DFT results

La$_2$BiSe (R$\bar{3}$m, #166) by r2SCAN+rVV10 -> net magnetic moment 0.0 μB per atom
(001)-oriented Ag$_2$Nb$_7$O$_{19}$ surface (C2, #5) by r²SCAN (remark: may be polar) -> surface energy 0.9 J/m²